| Compound | Space group | System | Functional | Remark | Maximum n-type power factor (direction-averaged, from a model fitted to full matrix elements) [μW/(cm K²)] |
|---|---|---|---|---|---|
| CaO4Sr3 | Pm-3m | - | a model fitted to full electron-phonon transport (PBEsol, on bands fitted to HSE06's) | - | 4.1 |
| AgInS4Sn | Imma | - | a model fitted to full electron-phonon transport (PBEsol, on bands fitted to HSE06's) | - | 5.2 |
| AgBaP | P63/mmc | - | a model fitted to full electron-phonon transport (PBEsol, on bands fitted to HSE06's, with spin-orbit coupling) | - | 15 |
| Ag2Ba3S4 | C2/m | - | a model fitted to full electron-phonon transport (PBEsol, on bands fitted to HSE06's) | - | 2.0 |
| KPZn | P63/mmc | - | a model fitted to full electron-phonon transport (PBEsol, on bands fitted to HSE06's) | - | 6.0 |
| chalcopyrite copper aluminum diselenide | - | - | a model fitted to full electron-phonon transport (PBEsol, on bands fitted to HSE06's) | - | 8.7 |
| defect chalcopyrite cadmium gallium telluride | - | - | a model fitted to full electron-phonon transport (PBEsol, on bands fitted to HSE06's, with spin-orbit coupling) | not converged | 10 |
| calcite-type GaBO3 | R-3c | carriers: electrons | a model fitted to full electron-phonon transport (PBEsol, on bands fitted to HSE06's) | - | 3.5 |